| formula | space group | system | theory | remark | ionization energy [eV] |
|---|---|---|---|---|---|
| β-NaFeO2-type magnesium silicon nitride | - | (110) facet, terminated by MgN over Mg, from the bulk band edges | r2SCAN | - | 5.14 |
| TiSrSi3O9 | P-6c2, #188 | (11-20) facet, terminated by O over half a layer of Si2O6, Si and 2 O, from the bulk band edges | HSE06 | - | 10.60 |
| Fe2P2O7 (ferrous pyrophosphate) | P-1, #2 | (001) facet, terminated by 2 O over Fe, from the bulk band edges | HSE06 | - | 6.16 |
| BaTa2O6 (barium metatantalate) | Pmma, #51 | (001) facet, terminated by half a layer of O over O, from the bulk band edges | HSE06 | - | 7.72 |
| β-lithium orthotantalate | - | (010) facet, terminated by Li3O3 over TaO, from the bulk band edges | r2SCAN | - | 6.56 |
| defect chalcopyrite zinc gallium selenide | I-4, #82 | (102) facet, terminated by Se over ZnGa2Se3, from the bulk band edges | HSE06 | - | 6.61 |
| Ta2MnZn2O8 | C2/c, #15 | (100) facet, terminated by Zn over O, from the bulk band edges | r²SCAN+U | - | 5.04 |
| NiMgO3 | Pnma, #62 | (010) facet, terminated by MgO over O, from the bulk band edges | r²SCAN+U | - | 5.82 |
| PdK2S8O26 | P-1, #2 | (001) facet, terminated by O over O and K, from the bulk band edges | HSE06 | - | 8.05 |
| ZnCdSi2As4 | I-4, #82 | (100) facet, terminated by As over As and CdZnSi2, from the bulk band edges | r2SCAN | - | 5.13 |
| TaCu2AgSe4 | P-42m, #111 | (101) facet, terminated by half a layer of AgCuSe2 over Se, from the bulk band edges | HSE06 | - | 5.70 |
| ZnGeAsP | I212121, #24 | (110) facet, terminated by ZnGeAs2 over ZnGeP2, from the bulk band edges | r2SCAN | - | 5.20 |
| ZnMg3O4 | Cm, #8 | (10-1) facet, terminated by MgZnO2 over Mg2O2, from the bulk band edges | HSE06 | - | 6.99 |
| HgTlAsS3 | Cmce, #64 | (110) facet, terminated by Tl over S and 2 S, from the bulk band edges | r²SCAN+rVV10 | - | 5.55 |
| CuBa2F6 | I4/mmm, #139 | (102) facet, terminated by half a layer of F over Ba, from the bulk band edges | r2SCAN | - | 5.47 |
| CdTmCsTe3 | Cmcm, #63 | (021) facet, terminated by half a layer of Tm over Te, from the bulk band edges | HSE06 | 4f levels left out | 4.26 |
| C4H12CaO10 | P-1, #2 | (001) facet, terminated by half a layer of O over 2 H, from the bulk band edges | HSE06 | - | 8.04 |
| Mn2SiP4O14 | C2/c, #15 | (100) facet, terminated by Mn over O, from the bulk band edges | r²SCAN+U | - | 5.92 |
| VTaO5 | Pnma, #62 | (100) facet, terminated by O over V, from the bulk band edges | r2SCAN | - | 8.75 |
| VAgP2Se6 | P1, #1 | (001) facet, terminated by Se over 2 Se, from the bulk band edges | HSE06 | - | 5.98 |
| MgZnSe2 | R3m | (11-20) surface, ending in MgZnSe2 over MgZnSe2, from the bulk band edges | r²SCAN+rVV10 | - | 6.18 |
| Y2GeO5 | C2/c | (20-1) surface, ending in O over O, from the bulk band edges | HSE06 | - | 7.54 |
| CrFeO3 | R-3, #148 | (10-11) facet, terminated by O over Fe, from the bulk band edges | r²SCAN+U | - | 6.13 |
| AgPtAsS2 | Cmc21 | (100) surface, ending in AgPtAsS2 over AgPtAsS2, from the bulk band edges | r2SCAN | - | 5.53 |